Task: estimate the transition-state theory on r2SCAN+rVV10 result for the reaction O-H* + SiH(NMe2)3 → O-SiH(NMe2)2* + HNMe2 (SiH(NMe2)3 = tris(dimethylamino)silane) on amorphous SiO2 with 4.1 OH per nm² (1.45 nm² cell, gas at 10 Pa) (remark: this method missed its lab check on sticking probabilities; one patch of a glass that a learned potential made; the slab has a lower form).
Answer: Arrhenius activation energy for reaction from the adsorbed state (250 °C) 0.67 eV, log10 of the attempt frequency for reaction from the adsorbed state in s⁻¹ at 250 °C 12.4, log k (base 10, k in s⁻¹) for the surface reaction from the adsorbed state at 250 °C 5.9, decadic logarithm of the reverse reaction rate constant, k in s⁻¹, at 250 °C 3.6 and log10 of the probability of reaction per gas-surface collision at 250 °C -2.8